Simulation summary

compound & symmetry & functional & highest polar LO phonon frequency [cm-1] \\
\hline
CaAlO(BO$_3$) & Ccc2 & r2SCAN meta-GGA & 1389 \\
NiV$_2$Te$_2$O$_{10}$ & P-1 & r²SCAN+U and HSE06 & 942 \\
Y$_3$Si$_5$ON$_9$ & Pbcm & r2SCAN meta-GGA & 1198 \\
manganese silicon nitride & Pna2$_1$ & r²SCAN and HSE06 & 1002 \\
Ba6PtS5 & C2/m & r²SCAN and r²SCAN+rVV10 & 249 \\
La$_2$O$_2$(O$_2$) & C2/m & r2SCAN meta-GGA & 537 \\
Cs2AgNbS4 & Fddd & r²SCAN and r²SCAN+rVV10 & 440 \\
Ag$_3$VS$_4$ & P-43m & r²SCAN and r²SCAN+rVV10 & 404 \\